With optB88-vdW//rev-vdW-DF2, we obtain for Co(CH₂CHCH₂)(CO)₃(ads) → Co(CH₂CHCH)(CO)₃(ads) + H(ads) on CoSi₂(111) (Si termination, Si precoverage 16.1 nm⁻²) (supercell area of 1.49 nm²) (remark: the same calculation in rev-vdW-DF2 missed its lab check on clean surfaces' barriers; the barrier may be too low, as DFT didn't follow the whole path; it binds differently on the clean surface) a transition-state energy relative to that on the clean surface, both referenced to the gas phase of 0.02 eV.
With PBEsol ΔSCF on HSE06 geometries, we obtain for a Ge atom (bonded to 1 Si at 2.40 Å and 2 Ge at 2.44 to 2.58 Å; 2.1 Å from the defect's centre; 6.3 Å into the Si0.5Ge0.5 from the interface) at a Si vacancy (charge 0; 4.9 Å into the Si0.5Ge0.5 from the interface) in a stack of fully strained Si₀.₅Ge₀.₅ on Si(001) (remark: atoms' shifts narrowly missed their lab check; one small model of the interface) a Ge 2p core-level shift relative to the mean binding energy inside defect-free Si₀.₅Ge₀.₅ of -0.20 eV, a Ge 2p initial-state shift with respect to the average binding energy in the interior of the Si₀.₅Ge₀.₅ without the defect of 0.04 eV and a Ge 2p CLS, final-state term (zero at the mean line inside defect-free Si₀.₅Ge₀.₅) of -0.24 eV.